Computed values

## rhombohedral Mg₇S₄Se₃ [R3m]
GGA-PBEsol results
mass density: 2.643 g/cm3
avg. NN distance r_NN: 2.476 angstrom
unit cell dimension a: 4.091 angstrom
lattice parameter c: 69.60 angstrom
mean Mg-site bond distance (CN = 4): 2.500 angstrom

## cubic Ti-Co compound TiCo [Pm3̄m], +0.75% isotropic strain within the (001) plane
GGA-PBEsol results
mass density: 6.962 g/cm3
avg. NN distance r_NN: 2.548 angstrom
minimum first-shell coordination distance d_min of Co: 2.548 angstrom
distance from cobalt to the furthest atom in its first coordination sphere: 2.548 angstrom
strain perpendicular to the (001) plane: -0.929 %